Simulation summary

According to PET-OMat-S (machine-learned potential), Mo2Ru3Al2Rh (Amm2) has a ΔEf of -0.21 eV/atom.